Calculated properties

H-containing symmetric tilt CSL boundary Σ13 (431)[-111] in fcc-Cu, interstitial solute, areal density 1.02 nm⁻² by r2SCAN → nearest-neighbour H–Cu spacing (minimum) 1.73 Å, Bader-analysis charge state of the hydrogen solute (negative = electrons gained) -0.27 e, extra boundary-normal displacement of the grains compared with the clean boundary (positive = expansion) 0.03 Å